DFT results

Pt-site Cu (12-fold site) in hexagonal CoPt<sub>2</sub> [P-62m, hexagonal] (1 out of 18) was studied in DFT-r2SCAN, where its energy of substitution equals 0.07 eV.
Within DFT-PBEsol, Cu2SiTe3 [Fdd2] (remark: without LO-TO splitting) is found to have a maximum zone-center phonon frequency (no LO-TO splitting) of 359 cm-1.
A (10-10)-oriented surface of hexagonal Zr<sub>3</sub>CoAl<sub>3</sub>Sn<sub>2</sub> [P-62m, hexagonal] (6.0-Å-thick slab) was studied in DFT-HSE06, where its net magnetization equals 0.02 μB per atom.
Within vdW-DF-cx, the (100) surface of CdHg3ZnTe5 [Imm2] (6.8 Å film) (remark: doubtful: it includes the strain energy of another functional's geometry) is found to have a surface energy of 0.35 J m-2.